{"compound": "Y6Sc3C2N6", "space_group": "P-31m", "system": "pair: Sc Y", "method": "a learned potential", "energy cost of the most favorable two-atom site exchange from a machine learning interatomic potential, in cells relaxed by that potential and not by DFT [eV]": -0.18, "ΔE of the lowest-energy other atomic arrangement vs. the reference crystal by machine-learning force field (minimal cells, or any cell if clearly more stable than the reference, MLFF-relaxed and not DFT-relaxed) [meV atom⁻¹]": -37}